First-principles data

binary-encounter-Bethe (BEB) theory on G0W0 levels//ωB97X-D3(BJ) gives gaseous SiF(OMe)3 (name: fluorotrimethoxysilane) (remark: not checked against measurements) a total ionisation cross section σ_ion for 100 eV electrons of 17.2 Å², a total ionisation cross section σ_ion for 200 eV electrons of 14.5 Å², a total ionisation cross section σ_ion for 500 eV electrons of 8.86 Å² and a total ionisation cross section σ_ion for 1000 eV electrons of 5.47 Å².